First-principles data

DFT-PBEsol run on rhombohedral Ag-In compound Ag₅In (R32, no. 155) finished: resistivity–mean free path product in the basal plane = 11.51 10⁻¹⁶ Ω m², ρλ product along [001] = 10.06 10⁻¹⁶ Ω m², ν_H = 0.379, polycrystalline longitudinal sound velocity = 3.777 km s⁻¹, transverse elastic wave velocity in the polycrystal = 1.669 km s⁻¹, Θ_D (elastic) = 216.8 K